Calculations on tetragonal lithium bismuth zirconium oxide (LiBiZr<sub>2</sub>O<sub>6</sub>) (space group P4/mmm) with DFT (PBE) yield a theoretical density of 5.840 g/cm³, an average nearest-neighbour interatomic distance of 2.223 angstrom, a lattice constant a of 4.109 angstrom, a length of lattice vector c of 8.325 angstrom and an avg. NN distance at the Zr site (6 neighbors) of 2.076 angstrom.
Calculations on hexagonal hafnium tantalum nitride (HfTaN<sub>2</sub>) (space group P-6m2) with DFT (PBE) yield a theoretical density of 14.38 g/cm³, an average nearest-neighbour interatomic distance of 2.228 angstrom, a lattice constant a of 3.045 angstrom, a length of lattice vector c of 5.575 angstrom and an avg. NN distance at the Ta site (6 neighbors) of 2.212 angstrom.